Simulation summary

Task: estimate the r2SCAN meta-GGA result for La₂Ir₄GaSb₃ (P4̄m2, tetragonal).
Answer: principal EFG component Vzz at the La site 5.00 ×10²¹ V/m², (Vxx − Vyy)/Vzz at the La site 0.58, La NQCC (absolute value) 24.9 MHz, max. NQR freq. (La) 5.15 MHz, principal EFG component Vzz at the Ga site -4.51 ×10²¹ V/m² and (Vxx − Vyy)/Vzz at the Ga site 0.00

Q: What does r2SCAN meta-GGA give for Sc3HfZn2 (P4/mmm)?
A: The principal EFG component Vzz at the Hf site is 3.83 ×10²¹ V/m², the (Vxx − Vyy)/Vzz at the Hf site is 0.00, the Hf NQCC (absolute value) is 312 MHz, the max. NQR freq. (Hf) is 66.9 MHz, the principal EFG component Vzz at the Zn site is -0.93 ×10²¹ V/m² and the (Vxx − Vyy)/Vzz at the Zn site is 0.00.

Task: estimate the r2SCAN+U result for BiCuO(AsO₄) (P1̄, triclinic).
Answer: principal EFG component Vzz at the Bi site -63.1 ×10²¹ V/m², (Vxx − Vyy)/Vzz at the Bi site 0.33, Bi NQCC (absolute value) 644 MHz, max. NQR freq. (Bi) 106 MHz, principal EFG component Vzz at the Cu site -19.2 ×10²¹ V/m² and (Vxx − Vyy)/Vzz at the Cu site 0.35

Q: What does r2SCAN meta-GGA give for SrRh₂Ga₂ (Fddd, orthorhombic)?
A: The principal EFG component Vzz at the Ga site is 12.7 ×10²¹ V/m², the (Vxx − Vyy)/Vzz at the Ga site is 0.75, the Ga NQCC (absolute value) is 52.5 MHz and the max. NQR freq. (Ga) is 28.6 MHz.

Q: What does r2SCAN meta-GGA give for CeMgSbN (P4/nmm)?
A: The principal EFG component Vzz at the Mg site is -0.019 ×10²¹ V/m², the (Vxx − Vyy)/Vzz at the Mg site is 0.00, the Mg NQCC (absolute value) is 0.093 MHz, the max. NQR freq. (Mg) is 0.028 MHz, the principal EFG component Vzz at the Sb site is 7.15 ×10²¹ V/m² and the (Vxx − Vyy)/Vzz at the Sb site is 0.00.

Task: estimate the r2SCAN+rVV10 result for C₁₅H₂₂AlNO (P1̄, triclinic).
Answer: principal EFG component Vzz at the N site -9.19 ×10²¹ V/m², (Vxx − Vyy)/Vzz at the N site 0.17, N NQCC (absolute value) 4.54 MHz, max. NQR freq. (N) 3.60 MHz, principal EFG component Vzz at the Al site 6.25 ×10²¹ V/m² and (Vxx − Vyy)/Vzz at the Al site 0.54

Task: estimate the r2SCAN meta-GGA result for Mg₈RhIn₅ (I4̄, tetragonal).
Answer: principal EFG component Vzz at the Rh site -1.02 ×10²¹ V/m² and (Vxx − Vyy)/Vzz at the Rh site 0.00

Task: estimate the r2SCAN+rVV10 result for GeNTe (C2/m, monoclinic).
Answer: principal EFG component Vzz at the Ge site -3.43 ×10²¹ V/m², (Vxx − Vyy)/Vzz at the Ge site 0.03, Ge NQCC (absolute value) 16.2 MHz, max. NQR freq. (Ge) 2.71 MHz, principal EFG component Vzz at the N site -11.3 ×10²¹ V/m² and (Vxx − Vyy)/Vzz at the N site 0.02

Task: estimate the r2SCAN meta-GGA result for Hf₂WAl (P4/mmm, tetragonal).
Answer: principal EFG component Vzz at the Hf site 3.19 ×10²¹ V/m², (Vxx − Vyy)/Vzz at the Hf site 0.00, Hf NQCC (absolute value) 260 MHz, max. NQR freq. (Hf) 55.7 MHz, principal EFG component Vzz at the W site 18.5 ×10²¹ V/m² and (Vxx − Vyy)/Vzz at the W site 0.00

Q: What does r2SCAN+rVV10 give for Pt₂RhS₆ (C2/m, monoclinic)?
A: The principal EFG component Vzz at the Rh site is 5.62 ×10²¹ V/m² and the (Vxx − Vyy)/Vzz at the Rh site is 0.57.

Q: What does r2SCAN meta-GGA give for Sr₂Pt₂GaSn₃ (Cm, monoclinic)?
A: The principal EFG component Vzz at the Ga site is 8.58 ×10²¹ V/m², the (Vxx − Vyy)/Vzz at the Ga site is 0.12, the Ga NQCC (absolute value) is 35.5 MHz and the max. NQR freq. (Ga) is 17.8 MHz.

Task: estimate the r2SCAN meta-GGA result for La₂Pt₉Al (Cmmm, orthorhombic).
Answer: principal EFG component Vzz at the La site 15.2 ×10²¹ V/m², (Vxx − Vyy)/Vzz at the La site 0.11, La NQCC (absolute value) 75.7 MHz, max. NQR freq. (La) 16.2 MHz, principal EFG component Vzz at the Al site 3.43 ×10²¹ V/m² and (Vxx − Vyy)/Vzz at the Al site 0.36

Task: estimate the r2SCAN+rVV10 result for GdS₂Br₂ (P1̄, triclinic).
Answer: principal EFG component Vzz at the Gd site 4.96 ×10²¹ V/m², (Vxx − Vyy)/Vzz at the Gd site 0.84, Gd NQCC (absolute value) 152 MHz and max. NQR freq. (Gd) 84.5 MHz

Task: estimate the r2SCAN meta-GGA result for Y₃TiGa₁₂ (P4/mmm, tetragonal).
Answer: principal EFG component Vzz at the Ti site -2.32 ×10²¹ V/m², (Vxx − Vyy)/Vzz at the Ti site 0.00, Ti NQCC (absolute value) 13.8 MHz and max. NQR freq. (Ti) 2.97 MHz

Q: What does r2SCAN meta-GGA give for TiCu₄ZnAl₂ (I4₁/amd, tetragonal)?
A: The principal EFG component Vzz at the Ti site is 0.94 ×10²¹ V/m², the (Vxx − Vyy)/Vzz at the Ti site is 0.00, the Ti NQCC (absolute value) is 5.64 MHz, the max. NQR freq. (Ti) is 1.21 MHz, the principal EFG component Vzz at the Cu site is -1.62 ×10²¹ V/m² and the (Vxx − Vyy)/Vzz at the Cu site is 0.37.

Q: What does r2SCAN+rVV10 give for C₇H₄CoO₂S (C2/c, monoclinic)?
A: The principal EFG component Vzz at the Co site is -7.94 ×10²¹ V/m², the (Vxx − Vyy)/Vzz at the Co site is 0.46, the Co NQCC (absolute value) is 80.7 MHz, the max. NQR freq. (Co) is 16.9 MHz, the principal EFG component Vzz at the S site is 17.5 ×10²¹ V/m² and the (Vxx − Vyy)/Vzz at the S site is 0.33.